Simulation summary

Formula & Theory & Remark & Result \\
\hline
beryllium telluride (110) [F$\bar{4}$3m]/RbDyO$_2$ (10$\bar{1}$1) [R$\bar{3}$m] & r2SCAN+rVV10 & - & work of separation W$_{sep}$ 1.06 J m⁻²; smallest cross-interface atomic separation 1.49 Å; interfacial dipole 3.22 eV \\
SiGe (110) with a titanium hydride overlayer & r2SCAN & - & interfacial energy σ 1.01 J m⁻² \\
gold (001)/Al$_2$SiO$_5$ (101) (andalusite type) & r2SCAN+rVV10 & - & interfacial spacing d 1.53 Å \\
silicon (111) with a Ru$_2$Si overlayer, with Zr segregated at the interface & r2SCAN with HSE06 band edges & this method failed its lab check & n-SBH 0.54 eV; p-SBH 0.58 eV \\
zirconium monosulfide (001) [P4/nmm]/yttrium oxide (110) [Ia$\bar{3}$] & r2SCAN+rVV10 & this method failed a lab check: work of separation & work of separation W$_{sep}$ 0.77 J m⁻² \\
3C-SiC (110) with a Zr$_2$Ni overlayer & r2SCAN with HSE06 band edges & this method failed its lab check & n-SBH 0.39 eV; p-SBH 1.83 eV \\
PtTe2 on MoS2 & r2SCAN+rVV10 & - & interlayer binding energy 16.13 meV Å⁻²; vdW gap width 3.549 Å; interfacial dipole -0.096 eV \\
P-6m2 MoP(10-11) on P4/nmm LaOF(001) & r2SCAN+rVV10 & - & smallest cross-interface atomic separation 2.14 Å; interfacial dipole -0.05 eV \\